DFT results

When trigonal LiMn3Se2S4 (P-3m1, no. 164) is calculated with r2SCAN+rVV10, the interband ε_2 at 3 eV is 9.1 and the interband ε_2 at 5 eV is 5.1.
We ran r2SCAN+U on FeInIrO6 (P-31c) and found that its iridium 5d occupation number per atom is 6.1, its occupied Ir 5d band centre relative to the VBM is -4.98 eV, its oxygen 2p occupation number per atom is 4.9 and its occupied O 2p band centre relative to the VBM is -3.25 eV.
We ran r2SCAN+U shifted to the HSE06 gap on orthorhombic Ba4CoNbO8 (Cmmm, no. 65) and found that its RI (long-wavelength limit) is 2.08, its high-frequency dielectric constant is 4.32, its refractive index at a wavelength of 589 nm is 2.15, its optical birefringence (λ → ∞) is 0.113, its optical anisotropy Δn (589 nm) is 0.151 and its Abbe number is 19.
When tetragonal EuNi2B2C (I4/mmm, no. 139) is calculated with DFT (r2SCAN), the nearest-neighbour B–C distance is 1.48 angstrom, the nearest-neighbour Ni–B distance is 2.09 angstrom and the nearest-neighbour Eu–C distance is 2.58 angstrom.